Computed values

crystal & system & method & remark & total spin-up minus spin-down population of the Ag atoms [electrons] & total spin-up minus spin-down population of the N atoms [electrons] & total spin-up minus spin-down population of the O atoms [electrons] & total spin-up minus spin-down population of the Zn atoms [electrons] \\
\hline
wurtzite zinc oxide & defect pair of a N-for-O substitution and an Ag-for-Zn substitution, net charge +1, electron spin 1/2, roughly Cs local symmetry & PBEsol on HSE06 geometries & this charge is never the stable one; the ground state is unsure & 0.02 & 0.71 & 0.28 & 0.00 \\